Computed values

compound, system, functional, remark, intrinsic-atomic-orbital (IAO) charge of Ga (ground state) [e]
GaN/SiO2 heterostructure formed on the polar surfaces of GaN, "Ga atom (bonded to 2 O at 1.81 to 1.85 Å, 1 N at 2.20 Å and 1 Si at 2.48 Å; 1.3 Å from the defect's centre; 1.4 Å into the amorphous SiO2 from the interface at the N face (000-1) of GaN) at an O vacancy (charge 0; 1.7 Å into the amorphous SiO2 from the interface at the N face (000-1) of GaN) in a stack", HSE06 hybrid DFT, one small model of the interface, 0.75